First-principles data

Sc3NiZn2 [P4/mmm] | DFT (r2SCAN) | 3d orbital population per Sc atom (occupied states) 2.1 | barycentre of the filled part of the Sc 3d band referenced to the Fermi energy -1.76 eV | 3d orbital population per Ni atom (occupied states) 8.9 | barycentre of the filled part of the Ni 3d band referenced to the Fermi energy -2.09 eV | 3d orbital population per Zn atom (occupied states) 9.9 | barycentre of the filled part of the Zn 3d band referenced to the Fermi energy -7.25 eV
K2UW2O10 [Pnma] | DFT (r2SCAN) | 3p orbital population per K atom (occupied states) 6.0 | occupied K 3p band center relative to the valence band maximum -11.21 eV | 6d orbital population per U atom (occupied states) 1.6 | occupied U 6d band center relative to the valence band maximum -3.21 eV | 5f orbital population per U atom (occupied states) 2.6 | occupied U 5f band center relative to the valence band maximum -1.73 eV
AcSnRuO6 [P-31c] | DFT (r2SCAN) | 5p orbital population per Sn atom (occupied states) 0.8 | occupied Sn 5p band center relative to the valence band maximum -4.15 eV | 4d orbital population per Ru atom (occupied states) 5.5 | occupied Ru 4d band center relative to the valence band maximum -3.95 eV | 2p orbital population per O atom (occupied states) 4.8 | occupied O 2p band center relative to the valence band maximum -2.67 eV
La6ZnSe5 [C2/m] | r2SCAN+rVV10 | 4p orbital population per Se atom (occupied states) 4.5 | barycentre of the filled part of the Se 4p band referenced to the Fermi energy -4.25 eV